Calculated properties

Q: What does EAM (force field) give for rhombohedral Ag4Au (space group R-3m)?
A: The shear modulus (Hill average) is 31.47 GPa, the Young's modulus (Hill average) is 86.17 GPa, the elastic constant C11 is 168.1 GPa, the elastic constant C12 is 91.26 GPa, the elastic constant C13 is 75.52 GPa and the elastic constant C33 is 167.7 GPa.

Task: estimate the LDA result for trigonal Te (space group P3221).
Answer: shear modulus (Hill average) 25.09 GPa, Young's modulus (Hill average) 62.23 GPa, elastic constant C11 59.63 GPa, elastic constant C12 15.14 GPa, elastic constant C13 35.77 GPa and elastic constant C33 89.31 GPa
Experiment gives it a shear modulus of 16.7 GPa (A8), a Young's modulus of 42.66 GPa, a C11 of 32.7 GPa (single crystal, 295 K, sound velocity), a C12 of 8.6 GPa (trigonal, adiabatic), a C13 of 24.9 GPa (trigonal, single crystal, constant electric field) and a C33 of 71 GPa (single crystal).

Q: What does PET-OMat-S (machine-learned potential) give for hexagonal NbSiC2 (space group P63mc)?
A: The shear modulus (Hill average) is 77.72 GPa, the Young's modulus (Hill average) is 204.3 GPa, the elastic constant C11 is 327.1 GPa, the elastic constant C12 is 128.5 GPa, the elastic constant C13 is 83.69 GPa and the elastic constant C33 is 409.8 GPa.

Task: estimate the PET-OMAD-S (machine-learned potential) result for InBGe (space group P63/mmc).
Answer: shear modulus (Hill average) 20.46 GPa, Young's modulus (Hill average) 55.44 GPa, elastic constant C11 189.0 GPa, elastic constant C12 82.67 GPa, elastic constant C13 14.70 GPa and elastic constant C33 69.68 GPa

Q: What does PET-OMat-S (machine-learned potential) give for monoclinic Mo2NbW (space group C2/m)?
A: The shear modulus (Hill average) is 96.76 GPa, the Young's modulus (Hill average) is 256.3 GPa, the Poisson's ratio (Hill average) is 0.324, the longitudinal speed of sound in a polycrystal is 5.607 km/s, the transverse speed of sound in a polycrystal is 2.859 km/s and the elastic Debye temperature is 375.1 K.

Q: What does MACE-MPA-0 (machine-learned potential) give for orthorhombic In2PCl (space group Pmn21)?
A: The shear modulus (Hill average) is 18.94 GPa, the Young's modulus (Hill average) is 49.16 GPa, the Poisson's ratio (Hill average) is 0.298, the longitudinal speed of sound in a polycrystal is 3.705 km/s, the transverse speed of sound in a polycrystal is 1.988 km/s and the elastic Debye temperature is 224.1 K.

Q: What does PET-OMat-S (machine-learned potential) give for Hf3Nb3C2N4 (space group C2/m)?
A: The shear modulus (Hill average) is 139.5 GPa, the Young's modulus (Hill average) is 355.1 GPa, the Poisson's ratio (Hill average) is 0.273, the longitudinal speed of sound in a polycrystal is 6.455 km/s, the transverse speed of sound in a polycrystal is 3.609 km/s and the elastic Debye temperature is 529.1 K.

Q: What does PET-OMat-S (machine-learned potential) give for Hf3TaC4 (space group R-3m)?
A: The shear modulus (Hill average) is 183.2 GPa, the Young's modulus (Hill average) is 441.4 GPa, the elastic constant C11 is 486.7 GPa, the elastic constant C12 is 122.6 GPa, the elastic constant C13 is 138.7 GPa and the elastic constant C33 is 465.5 GPa.

Task: estimate the PET-OMat-S (machine-learned potential) result for rhombohedral CGe2Si7 (space group R3m).
Answer: shear modulus (Hill average) 54.59 GPa, Young's modulus (Hill average) 135.3 GPa, elastic constant C11 152.2 GPa, elastic constant C12 50.08 GPa, elastic constant C13 44.26 GPa and elastic constant C33 201.7 GPa

Q: What does PET-OMat-S (machine-learned potential) give for monoclinic NiCo6W3Nb3 (space group Cm)?
A: The shear modulus (Hill average) is 106.0 GPa, the Young's modulus (Hill average) is 274.6 GPa, the Poisson's ratio (Hill average) is 0.296, the longitudinal speed of sound in a polycrystal is 5.529 km/s, the transverse speed of sound in a polycrystal is 2.978 km/s and the elastic Debye temperature is 417.9 K.

Task: estimate the MACE-MPA-0 (machine-learned potential) result for tetragonal Hf2AgLaO6 (space group P4/mmm).
Answer: shear modulus (Hill average) 75.83 GPa, Young's modulus (Hill average) 199.6 GPa, elastic constant C11 309.5 GPa, elastic constant C12 88.75 GPa, elastic constant C13 127.8 GPa and elastic constant C33 328.9 GPa

Task: estimate the SevenNet-0 (machine-learned potential) result for tetragonal NiCoRuSi6 (space group I4mm).
Answer: shear modulus (Hill average) 13.70 GPa, Young's modulus (Hill average) 39.93 GPa, elastic constant C11 168.2 GPa, elastic constant C12 138.1 GPa, elastic constant C13 152.4 GPa and elastic constant C33 185.6 GPa